DFT results

Tl2NiCoCl6 (space group Pmma)
functional: r2SCAN+U
magnetization M: 0.00 Bohr magnetons per atom

BaSnSe2S (space group Pnma, #62)
functional: r2SCAN+rVV10
formation energy from the elements: -1.29 eV/atom